DFT results

Formula, Symmetry, System, Theory, Remark, Calculated E_gap [eV], lab value
rhombohedral RbScC2S6, R-3, -, mBEEF, -, 1.41, -
trigonal InGa3P2As2, P3m1, at 1 GPa, WC, -, 0.49, -
rhombohedral zirconium(IV) telluride, R-3m, "under biaxial strain of +1% in the (0001) plane, other dimensions fixed", HSE06+D3(BJ), -, 0.00, -
trigonal SrBi2O6, P-31m, -, DD-RSH-CAM+SOC, -, 4.25, optical gap = 1.93 eV (diffuse reflectance)
tetragonal aluminum orthoniobate, I-4m2, "(001) biaxial strain, ε = -2%", M08-HX, -, 6.16, -
CuAl3As2Te2, P-4m2, -, r2SCANh, -, 1.68, -
tetragonal K2NiBr5, I4mm, -, PBE0, "doubtful: the step to a band edge, which was taken from another method's bands, may not hold here", 1.50, -
tetragonal Y2ZnGa3Al4, P-4m2, -, HSE06, -, 0.00, -
cubic V6SiAs, Pm-3, -, BLYP, -, 0.00, -
tetragonal SrPd2GaP, I4mm, -, HSE06, -, 0.00, -
Cu2InAlS2Se2, C2, -, r²SCAN, -, 0.93, -
tetragonal CdSiN2, I-42d, "(001) biaxial strain, ε = -1.2%", DD-RSH-CAM, -, 3.54, -